Simulation summary

1. HfPd2In intermetallic in P4/mmm, (110) surface plane, 4.7 Å film: r²SCAN+SOC work function φ 4.2 eV
2. Pd3Zn2Al2 in R-3m, (0001) surface, 13.6 Å film: optB86b-vdW work function φ 4.4 eV
3. W3Al8 in C2/m, (100) surface, 8.9 Å film: HSE06 work function φ 4.2 eV
4. Mo2Si3C5 in Imm2, (010) surface plane, 7.6 Å film: PBEsol work function φ 5.2 eV